DFT results

RPBE//rev-vdW-DF2 run on (001) NiSi surface (Pnma), outer planes as cut: Si/Si/Ni/Ni at depths of 0.0/0.9/1.5/2.2 Å, axes: 5.2 × 3.4 × 5.6 Å (remark: not checked against measurements) finished: work function Φ = 4.7 eV [experiment: NiSi (Pnma): work function = 4.82 eV]
PBE0-D3(BJ) run on the gas-phase reaction Sn(tBu)(NMe2)3 → Sn(NMe2)3 + tBu finished: d_reactant(Sn-C), leaving ligand = 2.178 Å, overall Wiberg-Mayer bond order between the leaving ligand and the rest of the complex = 0.78, relaxed force constant of the breaking bond = 182 N/m, Bader charge of the leaving ligand in the reactant = -0.30 e, electronic dissociation energy to unrelaxed fragments = 265 kJ/mol
LAK with a full core hole on r2SCAN geometries run on amorphous InGaZnO4 with a low mass density of 4.75 g cm⁻³, O atom (neighbours Ga at 1.82 Å (which has 4 O), In at 2.13 Å (5 O), In at 2.22 Å (5 O)), no defects, quench #2, broadening = 1 eV, energy calibrated to expt. ZnO peak (remark: not checked against measurements; a learned potential made the glass) finished: O K-edge absorption intensity at the top of peak 1 of 3 (as a cross section) = 0.97 Mb, O K-edge absorption cross section at the 2nd of 3 peaks = 0.79 Mb, oxygen K-edge X-ray absorption cross section at peak 3 of 3 = 0.40 Mb
LAK on r2SCAN geometries run on amorphous phase of In-Ga-Zn-O with 2:1:2 cation stoichiometry, O atom (bonded to 2 In and 1 Zn; 3.60 Å from the defect) at an O vacancy holding one H (charge +1; as H on metal; the missing O was bonded to 2 In and 2 Zn; nearest metals In at 2.1 Å, In at 2.3 Å, Zn at 2.5 Å, Zn at 3.1 Å and In at 3.7 Å) (remark: such values missed their lab check; a learned potential made the glass; the sign means little, as η is near 1) finished: C_Q(¹⁷O) = 3.72 MHz
RPBE on r2SCAN+rVV10 geometries run on isolated Ag atom on a suspended pristine 1T-SnS2 monolayer (remark: not checked against measurements) finished: permeation barrier across the sheet, referenced to the landing site = 2.65 eV
HSE06 (partly with r2SCAN force constants) + T-matrix and Boltzmann transport run on wurtzite AlN (P63mc), H on N's site, charge -1, 1 unpaired electron, H relaxed off the site, like an interstitial beside a vacancy, no free-carrier scattering, 1e20 defects/cm³, averaged over directions (remark: the same calculation in r2SCAN missed its lab check on dopants that give free carriers; the defect's scattering is probably a little low; leaves out scattering by the defect's spin or reorientation; the change in the bonds probably reaches beyond the atoms calculated; from a small supercell, whose images affect the defect strongly; rough, as a distortion around the defect is nearly unstable) finished: phonon heat conductivity at a temperature of 200 K = 141 W/mK, phonon heat conductivity at a temperature of 400 K = 86.0 W/mK, phonon heat conductivity at a temperature of 600 K = 65.1 W/mK
rev-vdW-DF2 run on dissociation step *Al(CH3)3Cl → *Al(CH3)2Cl + *CH3 on the (110) facet of NiAl terminated by both Al and Ni finished: transition-state Al–C bond length for the bond being broken = 3.31 Å, ν‡ (magnitude of the imaginary frequency, fixed slab) = 54 cm-1, net Bader charge on the adsorbate in the activated complex = -0.73 e, ZPE(TS) − ZPE(reactant state) = -0.02 eV
scalar-relativistic CCSD(T) run on isolated C⁰–Hg⁰ atom pair, lowest state identified, atoms colliding head-on, vs. initial relative kinetic energy (remark: not checked against measurements) finished: closest-approach distance at 1000 eV = 0.4574 Å, closest-approach distance at 3000 eV = 0.3031 Å